Ga2Al5As7 (space group C2), +3% biaxial strain in the (100) plane, other dimensions held by GFN1-xTB (tight binding) => energy relative to the unstrained cell 16.44 meV/atom, mean in-plane stress, positive in tension 3.591 GPa
Zn2NBr, nanosheet, +1% in-plane biaxial strain by GGA-PBE => energy relative to the unstrained cell 1.885 meV/atom, mean in-plane stress, positive in tension 1.123 N/m
cubic ordered Si0.25Ge0.75C (space group P-43m), (111)-plane biaxial strain: +1.5% by MACE-MPA-0 (machine-learned potential) => energy relative to the unstrained cell 6.777 meV/atom, mean in-plane stress, positive in tension 5.992 GPa
tetragonal ordered ZnGe0.25Si0.75N2 (space group P-4), (110)-plane biaxial strain: +0.8% by PET-OMAD-S (machine-learned potential) => energy relative to the unstrained cell 1.682 meV/atom, mean in-plane stress, positive in tension 3.174 GPa